DFT results

[rev-vdW-DF2] HfO2(001) (monoclinic, clean surface), ordered monolayer of the thiol C12H10S (R-SH → RS* + H*, R = biphenyl-4-yl, H* on a surface anion), 3.79 molecules per nm², 2 per cell: mean count of surface attachment bonds = 2 per molecule, average S–Hf bond length (molecule–surface) = 2.79 Å
[rev-vdW-DF2] hydroxylated α-cristobalite SiO2(101) with 4.9 OH/nm² as single silanols, ordered monolayer of the silanetriol C12H12O3Si (O-H* + R-Si(OH)3 → O-Si(OH)2R* + H2O, R = biphenyl-4-yl), 4.9 molecules per nm², 2 per cell (remark: the silanes aren't cross-linked; includes a rearrangement of the surface): mean count of surface attachment bonds = 1 per molecule, average Si–O bond length (molecule–surface) = 1.67 Å
[rev-vdW-DF2] Ge(100)-(2×1), with one H on each dimer atom, ordered monolayer of the alkene C8H8 (Ge-H* + R-CH=CH2 → Ge-CH2CH2R*, R = phenyl), 3.13 molecules per nm², 2 per cell: mean count of surface attachment bonds = 1 per molecule, average C–Ge bond length (molecule–surface) = 2.00 Å
[rev-vdW-DF2] pristine (111) facet of Cu, ordered monolayer of the alkyne C8H6 (R-C≡CH → RCC* + ½ H2, R = phenyl), 3.64 molecules per nm², 1 per cell: mean count of surface attachment bonds = 4 per molecule, average C–Cu bond length (molecule–surface) = 2.15 Å
[rev-vdW-DF2] bare α-Al2O3(0001), ordered monolayer of the phosphonic acid C2H7O3P (R-PO(OH)2 → RPO3H* + H*, R = ethyl, H* on a surface anion), 2.56 molecules per nm², 1 per cell (remark: protons moved, so the layer isn't quite the equation's product; includes a rearrangement of the surface): mean count of surface attachment bonds = 3 per molecule, average O–Al bond length (molecule–surface) = 1.82 Å
[rev-vdW-DF2] bare monoclinic WO3(001), ordered monolayer of the phosphonic acid C2H7O3P (R-PO(OH)2 → RPO3H* + H*, R = ethyl, H* on a surface anion), 1.84 molecules per nm², 1 per cell (remark: protons moved, so the layer isn't quite the equation's product): mean count of surface attachment bonds = 1 per molecule, adsorbate oxygen to surface tungsten bond length = 2.13 Å
[rev-vdW-DF2] pristine (101) face of TiO2 in the anatase structure, ordered monolayer of the sulfonic acid C6H6O3S (R-SO3H → RSO3* + H*, R = phenyl, H* on a surface anion), 5.17 molecules per nm², 2 per cell: mean count of surface attachment bonds = 1 per molecule, average O–Ti bond length (molecule–surface) = 1.95 Å